Simulation summary

chalcopyrite InAgSe₂ by r²SCAN+rVV10 -> arithmetic mean of the Voigt and Reuss shear moduli 12.19 GPa, Young's modulus (Voigt–Reuss–Hill average) 34.01 GPa, elastic tensor component C11 64.80 GPa, elastic tensor component C12 49.62 GPa, elastic tensor component C13 49.41 GPa, elastic tensor component C33 62.24 GPa
Ag₃Mg, thin (100)-oriented layer, about 8 Å thick, with Cd for the outermost Mg by DFT-PBEsol -> work function Φ 4.3 eV
Al₃GaSbAs₃ (Pm) by WC (remark: doubtful: the gap is so narrow that the bands may be inverted) -> harmonic mean of the directional hole effective masses 0.169 m0
ordered Ge₀.₃₁₂₅Si₀.₆₈₇₅ (Pm), neutral silicon-site vacancy (site 1 of 11), 32-atom cell, Si-rich by DFT-PBE (remark: doubtful: it includes the strain energy of another functional's geometry) -> defect formation energy 2.1 eV
BiIn₂ (P-6m2) by DFT-PBEsol -> ΔEf 0.0 eV per atom
wurtzite MgTe (P63mc), neutral Te vacancy, 36-atom cell by HSE06@PBE -> computed largest Eg near the Fermi energy 2.074 eV, computed E_LUMO − E_HOMO 2.074 eV; vs measured: undoped MgTe (β, wurtzite, P63mc): band gap 3.49 eV (direct)
(11-20) TaHfC₂ surface (R-3m), 8.0 Å film by DFT-PBE -> work function Φ 3.7 eV
zinc-blende GaSb (F-43m), (110) surface, 4.3 Å film by PBE+D3(BJ) (remark: doubtful: it includes the strain energy of another functional's geometry) -> surface energy γ 0.6 J/m²
TaSiC2 (R3m), neutral H interstitial, 28-atom cell, from the pure elements by SevenNet-l3i5 (machine-learned potential) -> defect formation energy 0.7 eV
CaSeO₄ (I4₁/a) by DFT-PBE -> static εr 11
4H-PbI₂ (P6₃mc), two-dimensional (2D) nanosheet, 1 layer by PBE+D3(BJ) -> mean NN distance 3.245 Å, z_max − z_min of the atomic positions 3.812 Å, lattice constant a 4.550 Å
SnSi₅C₆ (P3m1), gallium on the tin site, 1 in 4 by DFT-PBEsol -> lattice constant a 3.138 Å, c-axis length 15.56 Å, average distance from the dopant site to its 4 nearest neighbors 1.983 Å, per-atom volume change ΔV/V0 -1.481 %
Re₂AuAgO₈ (I-4) by DFT (LDA) (remark: doubtful: it includes the strain energy of another functional's geometry) -> mixing enthalpy with respect to I41/a AgReO₄ and I41/a AuReO₄ -0.175 meV atom⁻¹
(11-20) GeSnSSe surface (R3m), 4.0 Å film by DFT (r2SCAN) -> E_vac − E_CBM 3.7 eV
willemite-II Si₃N₄ (I-43d) by DFT-PBE -> ΔEf -1.0 eV per atom; vs measured: Si3N4 (β, P63): formation enthalpy -827.8 kJ/mol
pyrite-type PdS₂ (Pa-3) by DFT-PBE -> ΔEf -0.2 eV per atom; vs measured: PdS2 (Pbca): formation enthalpy -18.7 kcal/mol (298 K)
ordered GeTe₀.₂₅Se₀.₇₅ (R3m) by DFT (r2SCAN) (remark: doubtful: it relaxed to a cell whose proportions differ from the given one's by over 8%) -> elastic tensor component C44 28.60 GPa, maximum zone-centre phonon frequency ω_max of the modelled cell 188.7 cm^-1, mixing enthalpy with respect to R3m GeTe and R3m GeSe 14.92 meV atom⁻¹, Hill-averaged Poisson ratio 0.245, longitudinal wave velocity of the polycrystalline aggregate 3.337 km/s, transverse acoustic velocity vT in polycrystalline form 1.940 km/s
(11-20) AlB2-type HfB₂ surface (P6/mmm), 9.4 Å film by r²SCAN+rVV10 (remark: doubtful: it includes the strain energy of another functional's geometry) -> surface energy γ 4.1 J/m²
ordered Rb₀.₅K₀.₅Cl (P4/mmm), barium on the potassium site, 1 in 8 by DFT (LDA) -> lattice constant a 4.427 Å, c-axis length 6.260 Å, average distance from the dopant site to its 6 nearest neighbors 3.094 Å, per-atom volume change ΔV/V0 0.505 %
Bi₂TeI (R-3m), phosphorus on the tellurium site, 1 in 8 by DFT (LDA) -> computed E_LUMO − E_HOMO 0.000 eV
SnZrSrBaO₆ (I-4) by DFT (r2SCAN) -> effective mass of electrons 0.51 m0
TeS₃ (Im-3m) by SevenNet-l3i5 (machine-learned potential) -> alloy formation energy referenced to the Pm-3m phases of tellurium and sulfur -52.78 meV atom⁻¹
Al₂GaInSb₄ (Cm) by DFT-PBEsol -> atomic volume 30 Å^3/atom
(11-20) Al₄P₂AsSb surface (R3m), 6.0 Å film by revPBE+D3(BJ) -> E_vac − E_CBM 5.0 eV